DFT results

InY5Te4, (001)-cut slab, with a thickness of about 9 Å, orientation given in the ordered crystal's own axes
functional: HSE
density of states within about 0.2 eV of the Fermi energy: 0.319 states/eV per atom

hexagonal TmH3 (thulium(III) hydride) (#194)
functional: MS1
density of states within about 0.2 eV of the Fermi energy: 0.737 states/eV per atom
spin polarisation near the Fermi level: -95.40 %
highest spin moment of any atom: 1.845 μB

Mn3Fe, (0001) film, about 12 Å thick ({0001} on the underlying hexagonal axes), with Sn for the outermost Fe
functional: GGA-PBEsol
density of states within about 0.2 eV of the Fermi energy: 1.185 states/eV per atom

orthorhombic WV (#65), (100) surface plane, 13.8 Å thick
functional: GGA-PBEsol
density of states within about 0.2 eV of the Fermi energy: 1.014 states/eV per atom
spin polarisation near the Fermi level: 20.90 %
highest spin moment of any atom: 1.275 μB

Zn2Au2Ni, (001)-cut slab, about 11 Å thick, orientation given in the ordered crystal's axes, with copper in place of the outermost zinc
functional: optB86b-vdW
density of states within about 0.2 eV of the Fermi energy: 0.403 states/eV per atom

Se (Cmcm), (110) surface, 8.7 Å film
functional: PBEsol+D3(BJ)
remark: doubtful
density of states within about 0.2 eV of the Fermi energy: 0.532 states/eV per atom

orthorhombic Zn2Ba (#74), (110) surface plane, 8.4 Å thick
functional: HISS
density of states within about 0.2 eV of the Fermi energy: 0.628 states/eV per atom

cubic AlNiCoNb (#216), (110) surface plane, 4.2 Å thick
functional: PBEsol+SOC
density of states within about 0.2 eV of the Fermi energy: 1.073 states/eV per atom
highest spin moment of any atom: 0.257 μB
maximum on-site orbital magnetic moment (absolute value): 0.011 μB

rhombohedral Al2CuNi (#160), (11-20) surface plane, 4.1 Å thick
functional: HSE
density of states within about 0.2 eV of the Fermi energy: 0.367 states/eV per atom

Zr2InN (R-3m), (11-20) surface, 9.8 Å film
functional: HSE12s
density of states within about 0.2 eV of the Fermi energy: 0.369 states/eV per atom

hexagonal AlPt5 (#189), (10-10) surface plane, 8.3 Å thick
functional: TASK
density of states within about 0.2 eV of the Fermi energy: 1.005 states/eV per atom

hexagonal RhSr3N3 (#176), (0001) surface plane, 7.9 Å thick
functional: r2SCAN+SOC
density of states within about 0.2 eV of the Fermi energy: 0.798 states/eV per atom

Ru4FeGa5 (P4/mmm), (101) surface, 11.7 Å film
functional: HSE
density of states within about 0.2 eV of the Fermi energy: 0.285 states/eV per atom
spin polarisation near the Fermi level: 1.21 %
highest spin moment of any atom: 3.040 μB

FeMn2Ge, (110)-cut slab, t ≈ 8 Å, outermost Mn atoms replaced with Re
functional: r²SCAN
density of states within about 0.2 eV of the Fermi energy: 0.742 states/eV per atom
spin polarisation near the Fermi level: -9.45 %
highest spin moment of any atom: 2.505 μB

tetragonal Zn2IrMg (#139), (100) surface plane, 3.8 Å thick
functional: GGA-PBEsol
remark: doubtful
density of states within about 0.2 eV of the Fermi energy: 0.532 states/eV per atom

NbCrS5 (P21/m), sheet, 2 layers
functional: rVV10
density of states within about 0.2 eV of the Fermi energy: 0.329 states/eV per atom
spin polarisation near the Fermi level: 66.73 %
highest spin moment of any atom: 2.447 μB